With r2SCAN, we obtain for the Mo2N (fcc metal with ordered N in half of its octahedral holes)(001) / fcc Rh(111) junction (from bottom to top, interface supercell of 5:15 surface cells, strain no more than 1.9%, close-packed rows 4° off those of the crystal before) (remark: an idealized interface) a net Bader charge per unit area of the lower Mo2N of 2.5 e/nm² and an areal Bader charge density of the top Rh of -2.5 e/nm².